Calculated properties

[r2SCAN meta-GGA] RuZrSc (Cmcm, orthorhombic): plasma frequency = 4.06 eV, rms Fermi velocity = 4.27 ×10⁵ m/s, resistivity times mean free path = 13.7 ×10⁻¹⁶ Ω m², lowest plasma frequency = 3.56 eV, highest plasma frequency = 4.42 eV, resistivity times mean free path along best axis = 11.7 ×10⁻¹⁶ Ω m²